Simulation summary

When Rh3CoCu6Al2 (Cm) is calculated with DFT (r2SCAN), the average distance from the Rh site to its first coordination shell is 2.696 Å.
When the rhodium telluride Rh3Te4 (C2/m, No. 12) is calculated with DFT (r2SCAN), the average distance from the Rh site to its first coordination shell is 2.910 Å.